First-principles data

With r2SCAN+rVV10, we obtain for IrPtBr₇ (space group P1̄, triclinic) an enthalpy of formation of -0.34 eV/atom.
Calculations on Zr₂CrAsSe₄ (space group C2/m, monoclinic) with r2SCAN+rVV10 yield an enthalpy of formation of -1.11 eV/atom.
With r²SCAN, we obtain for ZrAl₂NiN₄ (space group P3m1, trigonal) an enthalpy of formation of -1.26 eV/atom.
With r²SCAN, we obtain for TiBa₃N₃ (space group P6₃/m, hexagonal) an enthalpy of formation of -0.99 eV/atom.
With r2SCAN+rVV10, we obtain for GeTeS (space group P3̄m1, trigonal) an enthalpy of formation of -0.01 eV/atom.
With r²SCAN, we obtain for AlBe₂PN₄ (space group Pmn2₁, orthorhombic) an enthalpy of formation of -1.30 eV/atom.
With GGA-PBEsol, we obtain for CoNiCa₂N₂ (space group Pmmm, orthorhombic) an enthalpy of formation of -0.71 eV/atom.
Calculations on MnCo₄O₈ (space group P2₁/c, monoclinic) with HSE yield an enthalpy of formation of -1.32 eV/atom.
Calculations on In₂SiSe₅ (space group P2₁/c, monoclinic) with r2SCAN+rVV10 yield an enthalpy of formation of -0.56 eV/atom.
With r²SCAN, we obtain for ReSi₁₈N₃₀H₁₁ (space group P1, triclinic) an enthalpy of formation of -0.93 eV/atom.
Calculations on HfNiTe₄ (space group P3̄m1, trigonal) with r2SCAN+rVV10 yield an enthalpy of formation of -0.61 eV/atom.
Calculations on RuW₂C (space group P6̄m2, hexagonal) with r²SCAN yield an enthalpy of formation of 0.00 eV/atom.